First-principles data

Compound; Space group; Method; Hole eff. mass (directional harmonic avg.) [m₀]; Hill-averaged shear modulus G_H [GPa]; Young's modulus (Voigt–Reuss–Hill average) [GPa]; Highest Γ-point phonon frequency of the simulation cell [cm^-1]; Mixing enthalpy with respect to I4̄m2 RbLiZnSe₂ and I4̄m2 RbLiCdSe₂ [meV per atom]; Isotropic Poisson ratio (VRH)
Rb2Li2ZnCdSe4; C222; DFT-PBEsol; 0.554; 15.31; 38.45; 366.9; -2.806; 0.256